Calculated properties

When Sc$_{6}$SiC (P2/m, no. 10) is calculated with DFT-r2SCAN, the formation energy is -0.24 eV per atom.

When Rh21PdPt2 (Immm) is calculated with SevenNet-l3i5 (machine-learned potential) (remark: without LO-TO splitting), the highest zone-center phonon frequency is 217 cm⁻¹.

We ran DFT (LDA) on Ga$_{4}$Al$_{3}$P$_{4}$As$_{3}$ (Imm2, no. 44) and found that its hole mass (harmonic mean over directions) is 0.239 m_e.

When Y$_{2}$PdAu$_{3}$Ga$_{4}$ (P$\bar{4}$m2, no. 115) (in the Y$_{2}$PdCu$_{3}$Ga$_{4}$ lattice) is calculated with DFT (LDA), the density of states within about 0.2 eV of the Fermi level is 0.450 states/eV per atom.

When Nb$_{4}$ZnC$_{2}$As (P$\bar{6}$m2, no. 187) is calculated with BEEF-vdW, the volume is 14.6 Å³ per atom.

When stibivanite-2M (Sb$_{2}$VO$_{5}$) (in the ferromagnetic phase) is calculated with DFT-PBEsol, the net magnetic moment is 0.12 μB per atom.

When Cd$_{5}$STe$_{4}$ (Imm2, no. 44) is calculated with DFT-PBEsol, the theoretical band gap is 0.46 eV.

We ran PET-OMat-S (machine-learned potential) on EuPt (P6$_{3}$/mmc, no. 194) and found that its elastic constant C44 is 31.67 GPa, its Poisson's ratio (Hill average) is 0.306, its longitudinal speed of sound in a polycrystal is 3.125 km/s, its transverse speed of sound in a polycrystal is 1.651 km/s and its elastic Debye temperature is 185.4 K.

We ran OFR2 on Zr$_{2}$SiGe$_{3}$ (C2, no. 5) (remark: doubtful: it includes the strain energy of another functional's geometry) and found that its formation energy is -0.54 eV per atom.

We ran OFR2 on MnCo$_{7}$ (Fm$\bar{3}$m, no. 225) (ε$_{biax}$ = +1% in the (110) plane) and found that its density of states within about 0.2 eV of the Fermi level is 0.992 states/eV per atom, its spin polarisation near the Fermi level is -38.56 % and its largest spin moment on one atom is 2.910 μB.

When Sn$_{3}$Sc$_{6}$Te$_{11}$Se (Cm, no. 8) is calculated with DFT-HSE06, the theoretical smallest direct gap is 1.146 eV.

When C$_{2}$N$_{2}$O$_{6}$S$_{2}$ (C2/c, no. 15) is calculated with DFT (LDA), the theoretical smallest direct gap is 3.707 eV.

We ran r²SCAN+rVV10 on ZrTi3O8 (Pm) (+1.2% uniaxial strain along [010]) and found that its hole mass (harmonic mean over directions) is 1.494 m_e.

When MoBaPO6 (P-31c, #163) is calculated with PET-OMat-S (machine-learned potential), the volume is 14.2 Å³ per atom.

When chalcopyrite CdSiAs$_{2}$ (under uniaxial strain of -2% in the [001] direction) is calculated with PET-OMAD-S (machine-learned potential), the volume is 23.6 Å³ per atom.

When TiCoNi$_{4}$Al$_{8}$ (P2/m, no. 10) is calculated with DFT-PBEsol, the formation energy is -0.54 eV per atom.

When CuZnO2 (P3m1) is calculated with DFT-r2SCAN, the volume is 11.6 Å³ per atom.

We ran DFT-PBEsol on Li$_{2}$Ta$_{2}$SeS$_{3}$ (P3m1, no. 156) and found that its elastic Debye temperature is 383.6 K.

We ran DFT-PBEsol on Mn$_{3}$Fe$_{2}$Ni$_{2}$ (Imm2, no. 44) (at 5 GPa) (remark: doubtful) and found that its density of states within about 0.2 eV of the Fermi level is 1.159 states/eV per atom, its spin polarisation near the Fermi level is 12.92 % and its largest spin moment on one atom is 1.848 μB.

We ran PET-OMAD-S (machine-learned potential) on CaMg2Ir (Cmcm) and found that its formation energy is -0.31 eV per atom.

We ran DFT-r2SCAN on Co6NiTi2Si2 (P3m1) and found that its formation energy is -0.19 eV per atom.

When IrAgCu$_{2}$Co$_{4}$ (P3m1, no. 156) is calculated with DFT (LDA), the density of states within about 0.2 eV of the Fermi level is 0.891 states/eV per atom, the spin polarisation near the Fermi level is -55.81 % and the largest spin moment on one atom is 1.753 μB.

We ran DFT (LDA) on CdSnZn$_{2}$O$_{4}$ (Imm2, no. 44) (remark: doubtful: it includes the strain energy of another functional's geometry) and found that its formation energy is -1.24 eV per atom.

We ran PBEsol+DMFT on beta-Mo$_{2}$N and found that its largest lasting moment of a d shell in the paramagnet is 0.096 μB, its largest instantaneous moment of a d shell is 1.733 μB and its mass enhancement of the quasiparticles is 1.145.